Simulation summary

DFT (PBEsol) run on tetragonal Ag₂CaSnS₄ (silver calcium tin sulfide) in I-42m finished: Voigt–Reuss–Hill shear modulus = 8.35 GPa, Hill Young's modulus EH = 23.80 GPa, elastic stiffness coefficient c11 = 70.97 GPa, elastic stiffness coefficient c12 = 65.64 GPa, elastic stiffness coefficient c13 = 49.54 GPa
PET-OMAD-S (machine-learned potential) run on Sr2AuP in R-3m finished: Voigt–Reuss–Hill shear modulus = 21.16 GPa, Hill Young's modulus EH = 52.56 GPa, relative energy vs. the Fm-3m polymorph = 61.74 meV/atom, νH = 0.242, polycrystalline longitudinal sound velocity = 3.345 km s⁻¹, shear sound speed (polycrystalline) = 1.951 km s⁻¹
PET-OMat-S (machine-learned potential) run on tetragonal intermetallic Ta₂RhCu in P4/mmm finished: Voigt–Reuss–Hill shear modulus = 56.02 GPa, Hill Young's modulus EH = 153.0 GPa, elastic stiffness coefficient c11 = 298.4 GPa, elastic stiffness coefficient c12 = 123.8 GPa, elastic stiffness coefficient c13 = 165.0 GPa, elastic stiffness coefficient c33 = 215.8 GPa
PET-OMAD-S (machine-learned potential) run on SiGe in I212121 finished: Voigt–Reuss–Hill shear modulus = 45.17 GPa, Hill Young's modulus EH = 113.2 GPa, νH = 0.253, Vickers hardness (empirical model) = 6.821 GPa, polycrystalline longitudinal sound velocity = 5.891 km s⁻¹, shear sound speed (polycrystalline) = 3.387 km s⁻¹
DFT (r2SCAN) run on monoclinic PbSi₃O₈ in P2/m finished: Voigt–Reuss–Hill shear modulus = 143.6 GPa, Hill Young's modulus EH = 361.7 GPa, νH = 0.260, polycrystalline longitudinal sound velocity = 8.365 km s⁻¹, shear sound speed (polycrystalline) = 4.766 km s⁻¹
EAM (force field) run on tetragonal intermetallic Pt₈Pd in I4/mmm finished: Voigt–Reuss–Hill shear modulus = 63.48 GPa, Hill Young's modulus EH = 177.2 GPa, elastic stiffness coefficient c11 = 376.0 GPa, elastic stiffness coefficient c12 = 221.3 GPa, elastic stiffness coefficient c13 = 253.3 GPa, elastic stiffness coefficient c33 = 345.1 GPa
MACE-MPA-0 (machine-learned potential) run on SnSi5 in P3m1 finished: Voigt–Reuss–Hill shear modulus = 35.64 GPa, Hill Young's modulus EH = 92.52 GPa, elastic stiffness coefficient c11 = 127.2 GPa, elastic stiffness coefficient c12 = 50.89 GPa, elastic stiffness coefficient c13 = 45.57 GPa, elastic stiffness coefficient c33 = 148.8 GPa
DFT (PBEsol) run on half-Heusler LuNiSb in F-43m finished: Voigt–Reuss–Hill shear modulus = 67.67 GPa, Hill Young's modulus EH = 167.8 GPa, elastic stiffness coefficient c11 = 212.2 GPa, elastic stiffness coefficient c12 = 55.11 GPa, elastic stiffness coefficient c44 = 61.25 GPa
PET-OMat-S (machine-learned potential) run on monoclinic SrScCuTe₃ (strontium scandium copper telluride) in P2₁/m finished: Voigt–Reuss–Hill shear modulus = 18.59 GPa, Hill Young's modulus EH = 47.84 GPa, νH = 0.286, polycrystalline longitudinal sound velocity = 3.369 km s⁻¹, shear sound speed (polycrystalline) = 1.843 km s⁻¹, θD from elastic constants = 198.5 K
PBEsol+D3(BJ) run on hexagonal NaSnAs (sodium tin arsenide) in P6₃mc finished: Voigt–Reuss–Hill shear modulus = 20.75 GPa, Hill Young's modulus EH = 51.85 GPa, elastic stiffness coefficient c11 = 76.02 GPa, elastic stiffness coefficient c12 = 21.07 GPa, elastic stiffness coefficient c13 = 22.79 GPa, elastic stiffness coefficient c33 = 39.37 GPa
MACE-MPA-0 (machine-learned potential) run on tetragonal intermetallic TaFe₂Rh in I4/mmm finished: Voigt–Reuss–Hill shear modulus = 60.95 GPa, Hill Young's modulus EH = 164.3 GPa, elastic stiffness coefficient c11 = 238.2 GPa, elastic stiffness coefficient c12 = 211.1 GPa, elastic stiffness coefficient c13 = 132.0 GPa, elastic stiffness coefficient c33 = 221.6 GPa
Stillinger-Weber (force field) run on Cd3Hg2Zn2Se7 in R3m finished: Voigt–Reuss–Hill shear modulus = 25.93 GPa, Hill Young's modulus EH = 67.50 GPa, elastic stiffness coefficient c11 = 100.2 GPa, elastic stiffness coefficient c12 = 40.77 GPa, elastic stiffness coefficient c13 = 34.58 GPa, elastic stiffness coefficient c33 = 91.30 GPa
DFT-LDA run on monoclinic PbHgS₂ (lead mercury sulfide) in C2/m (remark: doubtful: the cell is unstable against strain in DFT) finished: Voigt–Reuss–Hill shear modulus = 10.86 GPa, Hill Young's modulus EH = 30.66 GPa, νH = 0.412
DFT (PBEsol) run on KGeO6I in P312 finished: Voigt–Reuss–Hill shear modulus = 30.49 GPa, Hill Young's modulus EH = 78.00 GPa, elastic stiffness coefficient c11 = 186.8 GPa, elastic stiffness coefficient c12 = 82.21 GPa, elastic stiffness coefficient c13 = 18.36 GPa
DFT (PBEsol) run on monoclinic Cu₂CdGeSTe₃ in Cm finished: Voigt–Reuss–Hill shear modulus = 22.72 GPa, Hill Young's modulus EH = 60.35 GPa, νH = 0.328, polycrystalline longitudinal sound velocity = 3.876 km s⁻¹, shear sound speed (polycrystalline) = 1.961 km s⁻¹, θD from elastic constants = 222.3 K
PET-OMAD-S (machine-learned potential) run on orthorhombic AlNbO₄ (aluminum niobium oxide) in P2₁2₁2 finished: Voigt–Reuss–Hill shear modulus = 100.5 GPa, Hill Young's modulus EH = 259.1 GPa, νH = 0.289, polycrystalline longitudinal sound velocity = 8.229 km s⁻¹, shear sound speed (polycrystalline) = 4.479 km s⁻¹, θD from elastic constants = 686.8 K
PET-OMat-S+D3(BJ) (machine-learned potential) run on rhombohedral CsK₂Ag₃Sb₂ (cesium potassium silver antimonide) in R-3m finished: Voigt–Reuss–Hill shear modulus = 11.21 GPa, Hill Young's modulus EH = 28.41 GPa, elastic stiffness coefficient c11 = 34.44 GPa, elastic stiffness coefficient c12 = 12.95 GPa, elastic stiffness coefficient c13 = 13.49 GPa, elastic stiffness coefficient c33 = 34.03 GPa
PET-OMat-S+D3(BJ) (machine-learned potential) run on rhombohedral CdGa₄P₄Te in R3m finished: Voigt–Reuss–Hill shear modulus = 26.85 GPa, Hill Young's modulus EH = 71.42 GPa, elastic stiffness coefficient c11 = 119.6 GPa, elastic stiffness coefficient c12 = 43.98 GPa, elastic stiffness coefficient c13 = 39.22 GPa, elastic stiffness coefficient c33 = 147.6 GPa
Stillinger-Weber (force field) run on orthorhombic ordered Hg₀.₅Zn₀.₅S in Pmn2₁ finished: Voigt–Reuss–Hill shear modulus = 22.98 GPa, Hill Young's modulus EH = 62.49 GPa, νH = 0.359, polycrystalline longitudinal sound velocity = 4.131 km s⁻¹, shear sound speed (polycrystalline) = 1.935 km s⁻¹, θD from elastic constants = 230.3 K
PET-OMat-S (machine-learned potential) run on NbVCN in P-6m2 finished: Voigt–Reuss–Hill shear modulus = 150.3 GPa, Hill Young's modulus EH = 381.4 GPa, elastic stiffness coefficient c11 = 426.6 GPa, elastic stiffness coefficient c12 = 121.8 GPa, elastic stiffness coefficient c13 = 223.5 GPa, elastic stiffness coefficient c33 = 553.1 GPa
PET-OMat-S (machine-learned potential) run on rhombohedral intermetallic La₂NiAg in R3m finished: Voigt–Reuss–Hill shear modulus = 10.57 GPa, Hill Young's modulus EH = 29.35 GPa, elastic stiffness coefficient c11 = 50.74 GPa, elastic stiffness coefficient c12 = 40.01 GPa, elastic stiffness coefficient c13 = 38.24 GPa, elastic stiffness coefficient c33 = 63.48 GPa
SevenNet-l3i5 (machine-learned potential) run on hexagonal intermetallic Mg₃Ir₂PdIn₃ in P-62m finished: Voigt–Reuss–Hill shear modulus = 30.24 GPa, Hill Young's modulus EH = 82.93 GPa, elastic stiffness coefficient c11 = 175.6 GPa, elastic stiffness coefficient c12 = 107.2 GPa, elastic stiffness coefficient c13 = 83.27 GPa, elastic stiffness coefficient c33 = 111.1 GPa
DFT (PBEsol) run on orthorhombic MgZnSn₂O₆ (magnesium zinc tin oxide) in Imm2 finished: Voigt–Reuss–Hill shear modulus = 25.68 GPa, Hill Young's modulus EH = 69.76 GPa, ω_max(Γ) of the simulation cell = 729.2 cm-1, energy relative to the composition-weighted average of ZnSnO₃ and MgSnO₃ in their Amm2 forms = 1.061 meV/atom, νH = 0.358, polycrystalline longitudinal sound velocity = 5.257 km s⁻¹
PET-OMat-S (machine-learned potential) run on monoclinic Pb₆S₂Se₃Te in C2/m finished: Voigt–Reuss–Hill shear modulus = 20.33 GPa, Hill Young's modulus EH = 51.92 GPa, νH = 0.277, polycrystalline longitudinal sound velocity = 2.924 km s⁻¹, shear sound speed (polycrystalline) = 1.623 km s⁻¹, θD from elastic constants = 173.3 K